- monoclinic Ca2ScOsO6 [#14]: r²SCAN distance to the convex hull 0.0 meV per atom, cohesive energy per atom 6.12 eV per atom, density ρ 5.73 g/cm³, formation enthalpy with spin-orbit coupling -2.787 eV per atom
- hexagonal CsNiI3 [#194]: r²SCAN+U+rVV10 distance to the convex hull 0.0 meV per atom, density ρ 5.14 g/cm³, formation enthalpy with spin-orbit coupling -0.878 eV per atom